Compound, Space group, Case, Theory, Remark, Result
"O-covered Ir(111) (0.25 ML, fcc sites, 2×2)", -, "Cl atom (bonded to Ir of the surface) of reacted MoCl5 (split into Cl4Mo (on Ir and O) and Cl (on Ir)), surface coverage 0.98 nm⁻²", RPBE ΔSCF on r2SCAN+rVV10 geometries, not checked against measurements; other products may be lower, "Cl 2p3/2 BE shift (after adding the work function of the surface without adsorbates, reference: Cl attached to H in HCl vapor) -4.99 eV"
"hydroxylated monoclinic HfO2(001), with 7.6 bridging OH per nm²", -, "N atom (bonded to 3 H, and to Hf of the surface; donating an H bond to O) of intact adsorbed NH3, coverage 0.95 per nm²", r2SCAN on r2SCAN+rVV10 geometries, -, "Q_Bader of N (ground state) -1.30 e; Bader charge on N in the core-hole state, including the charge of the hole -1.58 e; Bader electrons gained by the adsorbate upon core-hole creation (overestimates the charge transfer) 0.18"
α-Al2O3, -, "(H_i + Zn_Al) complex, spin state with total moment 2 μB for defect charge +2 and 1 μB for defect charge +1", HSE, it has rearranged away from the named sites, ΔQ (+2/+1) 6.54 amu^½ Å; largest atomic displacement between the +2 and +1 charge states 0.77 angstrom
baddeleyite (ZrO2), -, "Pt_Zr defect, charge -1, spin 1/2, about C1 symmetry, nucleus: Zr with 7 O at 1.99 to 2.32 Å, 3.97 Å from the atom with the most spin", HSE, hardly checked against measurements for such a metal; this charge is never the stable one; the isotropic part is numerically unsure by about 3 MHz; the isotropic part lacks core polarization, smallest-magnitude principal value of the ⁹¹Zr hyperfine tensor -2.72 MHz; A(⁹¹Zr) principal value (middle in magnitude) -3.90 MHz; largest-magnitude principal value of the ⁹¹Zr hyperfine tensor -7.15 MHz
ruthenium silicide RuSi, "Pm-3m, No. 221", "stretched equally in all directions within (110), thickness unconstrained", r²SCAN, -, initial biaxial modulus 422 GPa
the aqueous cleavage of the Nb-N bond of NbO(OH)2-NHNbO(OH)2 (a cluster model of the oxidised surface of a nitride of Nb) by HF2⁻, -, "3 further explicit waters, etchant at 1 mol/L, a path on which the metal first binds the new group", LC-ωPBE-D3(BJ)/SMD//B3LYP-D4, "this method missed its lab check; the vibrations don't confirm a saddle; includes the metal's uptake of water; the metal may hold too few waters; forms with a further bridge, which can be much lower, were left out", "relative Gibbs energy of TS3 (Nb-N scission, 25 °C, separated reactants = 0) -95.7 kJ/mol"
gaseous Ir(NMe2)2, -, name: bis(dimethylamido)iridium, CCSD(T)//ωB97X-D3(BJ), not checked against measurements; a ground state's spin is unsure, adiabatic ionisation potential (AIP) 7.22 eV
bare Al(111), -, "ordered monolayer of the thiol C7H8S (R-SH → RS* + ½ H2, R = benzyl)", BEEF-vdW on rev-vdW-DF2 geometries, "not checked against measurements; a thicker slab binds a little more weakly; a small difference, which magnifies errors", differential reaction energy per molecule from 3.63 to 4.15 molecules/nm² (negative = favorable) -1.2 eV; differential reaction energy per molecule from 4.15 to 4.84 molecules/nm² (negative = favorable) -0.5 eV
amorphous 1:3:2 indium-gallium-zinc oxide, -, "O atom (bonded to 3 Ga at 1.86 to 1.92 Å), defect-free, melt-quenched sample 6", r2SCAN with semicore states, such values missed their lab check; a learned potential made the glass, ¹⁷O quadrupolar coupling constant C_Q 4.73 MHz
HCOOH* → HCO* + OH* on Ru(10-15) precovered with 8.9 O atoms/nm², -, supercell area of 1.35 nm², rev-vdW-DF2, "the barrier may be too high, as the path starts above the reactants' lowest state; the layer rearranges into a higher form than its reference, and a lower one may exist; the search may have missed a lower arrangement of the layer", "C–O distance in the transition state, breaking bond 2.19 angstrom; abs(ν_imag) at the TS, rigid slab 121 cm-1; net charge on the adsorbate at the saddle point (Bader partitioning) -0.48 e; zero-point vibrational energy correction to the forward reaction barrier -0.09 eV"
bare 4H-SiC(11-20), -, "surface Si atom (bonded to 3 C, and to C of the adsorbate; 0.1 Å below the adsorbate-free surface's top heavy atom) beside intact adsorbed acetylacetone (enol), coverage 0.93 per nm²", PBEsol ΔSCF on r2SCAN+rVV10 geometries, "at best metastable, as a reacted form is lower", "Si 2p3/2 binding energy (referenced to the vacuum level of the adsorbate-free surface, calibrated to one measured line) 105.20 eV; Si 2p3/2 binding energy shift relative to the substrate peak -0.37 eV"
amorphous 3:1:2 indium-gallium-zinc oxide, -, "Zn atom (bonded to 4 O; 3.98 Å from the defect) at interstitial H (charge -1; as a hydroxyl; nearest metals Zn at 2.6 Å, In at 2.8 Å, Ga at 2.8 Å, In at 2.8 Å and Zn at 2.9 Å)", r²SCAN, "such values missed their lab check; a learned potential made the glass; it may ionize in a larger cell; metals trap two of the electrons, and in HSE06 such forms are almost never as stable as charge +1", C_Q(⁶⁷Zn) 19.6 MHz; electric field gradient asymmetry parameter 0.82
bare (10-10) facet of hexagonal wurtzite ZnO, -, "surface Zn atom (bonded to 3 O, and to Cl of the adsorbate; 0.1 Å below the adsorbate-free surface's top heavy atom; one of 2 alike) beside intact adsorbed HfCl4, surface coverage 0.75 nm⁻²", r2SCAN on r2SCAN+rVV10 geometries, -, "Q_Bader of Zn (ground state) 1.25 e; Bader charge on Zn in the core-hole state, including the charge of the hole 1.82 e"
CH3CH(CH3)OH* dissociation to CH3CH(CH3)O* + H* on Br/Mo(110) with 5.3 Br atoms/nm², -, supercell area of 1.12 nm², rev-vdW-DF2, this method missed its lab check on clean surfaces' barriers; any barrier to entering the layer is left out, transition-state energy referenced to the vapour-phase reactant -0.32 eV
diamond cubic Si, -, "(C_i + Sb_Si) complex, spin state with total moment 0 μB for defect charge +1 and 1 μB for defect charge 0", r²SCAN, -, ΔQ (+1/0) 1.96 amu^½ Å; largest atomic displacement between the +1 and 0 charge states 0.30 angstrom
adsorbed Ir monomer at a type-B step (triangular microfacet) on Re(0001), -, -, GGA-PBEsol, -, "adsorption energy difference between the foot of the step and the terrace (step minus terrace, negative if the step is favored) -0.826 eV"